With Hartree-Fock, we obtain for Cs3Bi3S3Te2Se (Cm) (remark: doubtful: it includes the strain energy of another functional's geometry) an enthalpy of mixing ΔH_mix from the R3m end members CsBiSTe and CsBiSSe of -5.773 meV atom⁻¹.